compound & space group & theory & remark & result \\
\hline
In13N3 & R3m & r2SCAN+rVV10 & - & largest principal value of the plasma frequency tensor 6.63 eV; plasma frequency anisotropy (ωp,max − ωp,min) 4.57 eV \\
MgAlSbTe & Pmn21, orthorhombic & r2SCAN+rVV10 & - & density ρ 4.00 g/cc; energy relative to the most stable decomposition products 49 meV per atom; atomization energy per atom 3.30 eV/atom \\
LuSbO3 & R3m & r2SCAN+rVV10 & - & magnetic moment per atom 0.0 μB per atom \\
ThCo2Si2 & I4/mmm, tetragonal & r2SCAN, for the best-conducting or the mean polarisation & above a zero of ε1 at 1.59 eV that is too damped to count & first plasmon energy Ep (best-conducting or mean polarisation) 16.64 eV \\
NaI3Br3 & P1, triclinic & a fit to the RPA's screening (on r2SCAN's bands) & - & screening wave vector 1.08 Å⁻¹ \\
K2B12H3Br9 & R3, rhombohedral & r²SCAN & - & density ρ 2.64 g/cc; energy relative to the most stable decomposition products -11 meV per atom; atomization energy per atom 4.34 eV/atom \\
K2NiSe2 & Immm, orthorhombic & r2SCAN+rVV10 & - & magnetic moment per atom 0.0 μB per atom \\
Ti2NbO2N3 & Cmc21, orthorhombic & r²SCAN & - & ΔHf -2.1 eV/atom \\
AlBrCl4 & P2/c, monoclinic & rev-vdW-DF2 & - & theoretical bandgap 2.0 eV \\
Zn4SbPI2 & P21, monoclinic & r2SCAN+rVV10 & - & magnetic moment per atom 0.0 μB per atom \\
NaSr2Sn3 & Cmcm, orthorhombic & r2SCAN+rVV10 & - & cell volume per atom 33 Å^3/atom \\
ZrBrCl & P-3m1 & vdW-DF-cx & - & cell volume per atom 23 Å^3/atom \\
Ge3TeI2Br2 & Cm, monoclinic & r2SCAN+rVV10 & - & cell volume per atom 31 Å^3/atom \\
LiCaIrH6 & P3m1, trigonal & r²SCAN & - & cell volume per atom 13 Å^3/atom \\
cesium tetrachloropalladate(II) (Cs2PdCl4) & P4/mmm, tetragonal & the Bethe-Salpeter equation (on r2SCAN's bands) & - & Eb^BSE (lowest singlet exciton) 2.789 eV; energy separation from S1 to the first bright excitonic state 1957 meV; splitting between the lowest singlet and the first non-dark singlet 1953 meV; total oscillator strength of the lowest bright exciton 0.17 per nm³; oscillator strength of the first bright exciton along its strongest polarization direction 0.2 per nm³; singlet–triplet exchange splitting of the lowest exciton 550.0 meV \\
Li3Sc(BO3)2 & P1, triclinic & HSE06 & - & theoretical bandgap 6.8 eV \\